the aqueous cleavage of the Si-Si bond of SiH2(OH)-Si(GeH3)3 (a cluster model of SiGe) by water, 3 further explicit waters, in pure water, direct path with no adduct; LC-ωPBE-D3(BJ)/SMD//B3LYP-D4 (remark: this method missed its lab check; the change with temperature is unreliable); log10 of the pseudo-first-order Eyring rate constant per bond in s⁻¹ at 80 °C in pure water: -3.7; log10 of the pseudo-first-order Eyring rate constant per bond in s⁻¹ at 160 °C in pure water: -2.5
aqueous cleavage of the Si-O bond of Si(CH3)3-OSiH3 (a cluster model of a low-k organosilicate) by acetic acid, 3 further explicit waters, etchant at 1 mol/L, associative path; LC-ωPBE-D3(BJ)/SMD//B3LYP-D4 (remark: this method missed its lab check; the change with temperature is unreliable); log10 of the pseudo-first-order Eyring rate constant per bond in s⁻¹ at 80 °C and 1 mol/L etchant: -6.3
HF attack in water that cleaves the Si–N bond at the Si(OH)-NH corner of a Si4(NH)6 cage (a model of silicon nitride with the other corners H-capped), 3 further explicit waters, etchant at 1 mol/L, associative path; LC-ωPBE-D3(BJ)/SMD//B3LYP-D4 (remark: this method missed its lab check; the change with temperature is unreliable; ωB97M-V's Si-N barriers are far below those from measured etch rates); log10 of the pseudo-first-order Eyring rate constant per bond in s⁻¹ at 80 °C and 1 mol/L etchant: 10.1
F⁻-facilitated Si–Si hydrolysis step in aqueous silicon etching (cluster model Si(SiH3)2(OH)-SiH3), 3 further explicit waters, etchant at 1 mol/L, direct path with no adduct; ωB97M-V/C-PCM//B3LYP-D4 (remark: this method missed its lab check; the change with temperature is unreliable); log10 of the pseudo-first-order Eyring rate constant per bond in s⁻¹ at 80 °C and 1 mol/L etchant: 0.1